With DFT (PBE), we obtain for Mn2AlO4 (Imma, #74) (+1.5% biaxial strain in the (001) plane) a total magnetic moment per atom of 0.00 μ_B/atom.

Calculations on W4SSe7 (Pm) (+1% biaxial strain in the (001) plane, other dimensions held) with PBE+D3(BJ) (remark: doubtful) yield a conduction-band effective mass of 0.49 m_e.